DFT results

ωB97M-V//r2SCAN+rVV10 run on five-coordinate site of α-AlF3(01-12), reaction AlBr3* → Al vacancy + AlBr3(g) at a top Al atom (originally bonded to 5 F), surface area of 1.92 nm² per cell (remark: not checked against measurements; a state may be metastable) finished: desorption energy of the volatile etch product = 2.78 eV
rev-vdW-DF2//r2SCAN+rVV10 run on bare Ru(0001) slab, reaction TiCl4 → TiCl3* + Cl* at a full inhibitor layer of acetylacetone (enol) (bound by Hacac → C5H7O2* + ½ H2; 2.5 per nm²), less one molecule per cell,, A = 1.57 nm² per cell (remark: not checked against measurements; from a constrained structure, not a true saddle; other bonds change too) finished: ΔE‡ relative to the separated reactants = -1.83 eV, ΔE_TS, inhibited minus uninhibited surface, each at its best site = 0.94 eV
r2SCAN+rVV10 run on wurtzite Al0.75Sc0.25N with B on 8.33% of the cation sites, (0001) film at +1% biaxial strain, one quasi-random Al32Sc12B4N48 cell, uniform polarization reversal through the layered hexagonal structure (remark: this method missed its lab check; real films switch at far lower fields) finished: homogeneous-switching coercive field from the path's steepest slope, forward = 17.5 MV/cm, backward-switching intrinsic E_c, from the steepest gradient of the energy–polarization path = 22.2 MV/cm
PBE0-D3(BJ)//ωB97X-D3(BJ) run on the gas-phase dissociative electron attachment e⁻ + MoH2F2 → MoH2F⁻ + F (remark: not checked against measurements; a ground state's spin is unsure) finished: thermochemical threshold E_th(0 K) = 3.84 eV